Calculated properties

tetragonal CsKPdH$_4$ (100) surface (I-4m2), film thickness 6.1 Å; HSE06 hybrid DFT; distance between the film's outermost nuclei 4.574 Å; shortest distance between two atoms 1.628 Å
tetragonal IrAu$_2$Zn$_5$ (100) surface (I4/mmm), film thickness 8.0 Å; r2SCAN meta-GGA (remark: doubtful: the cells may differ in a second way, such as a distortion that only some of them made, so their differences needn't come from the stated change); distance between the film's outermost nuclei 7.722 Å
hexagonal K$_2$HfH$_6$ (10-10) surface (P-62m), film thickness 10.9 Å; HSE06 hybrid DFT; distance between the film's outermost nuclei 8.866 Å; shortest distance between two atoms 1.939 Å
tetragonal KHI$_2$ (100) surface (I4/mcm), film thickness 7.9 Å; HSE06 hybrid DFT; distance between the film's outermost nuclei 6.944 Å; shortest distance between two atoms 1.677 Å
tetragonal LiSr$_2$RuO$_6$ (100) surface (I4/m), film thickness 8.2 Å; r2SCAN meta-GGA (remark: doubtful: the cells may differ in a second way, such as a distortion that only some of them made, so their differences needn't come from the stated change); distance between the film's outermost nuclei 7.849 Å
monoclinic LaHS$_2$ (010) surface (P2$_1$/m), film thickness 13.2 Å; GGA-PBEsol; distance between the film's outermost nuclei 11.82 Å; shortest distance between two atoms 1.359 Å
monoclinic KSnH (010) surface (P2$_1$/m), film thickness 11.4 Å; r2SCAN meta-GGA; distance between the film's outermost nuclei 9.332 Å; shortest distance between two atoms 1.803 Å
SrHOBr (P63mc), (11-20) surface, 4.1 Å film; HSE06 hybrid DFT; distance between the film's outermost nuclei 2.752 Å; shortest distance between two atoms 0.958 Å
orthorhombic NaCa$_3$Bi$_2$H (100) surface (Immm), film thickness 6.9 Å; r2SCAN meta-GGA; distance between the film's outermost nuclei 6.187 Å; shortest distance between two atoms 2.299 Å
HfH2Se2 (C2/m), (010) surface, 11.4 Å film; HSE06 hybrid DFT; distance between the film's outermost nuclei 9.930 Å; shortest distance between two atoms 0.745 Å
hexagonal YH$_2$Cl (11-20) surface (P6/mmm), film thickness 3.8 Å; r2SCAN meta-GGA; distance between the film's outermost nuclei 2.235 Å; shortest distance between two atoms 2.091 Å
rhombohedral LiAuH$_2$ (11-20) surface (R-3m), film thickness 4.7 Å; HSE06 hybrid DFT; distance between the film's outermost nuclei 3.348 Å; shortest distance between two atoms 1.641 Å
K3CrH6 (Fm-3m), (110) surface, 8.9 Å film; HSE06 hybrid DFT; distance between the film's outermost nuclei 8.129 Å; shortest distance between two atoms 1.727 Å
Cs2SiH2F4 (C2/m), (010) surface, 8.8 Å film; r2SCAN meta-GGA; distance between the film's outermost nuclei 8.258 Å; shortest distance between two atoms 1.517 Å
CaH2F4 (Fddd), (010) surface, 5.0 Å film; HSE06 hybrid DFT; distance between the film's outermost nuclei 3.908 Å; shortest distance between two atoms 1.015 Å
hexagonal ScSH (11-20) surface (P-6m2), film thickness 3.5 Å; HSE06 hybrid DFT; distance between the film's outermost nuclei 2.474 Å; shortest distance between two atoms 1.959 Å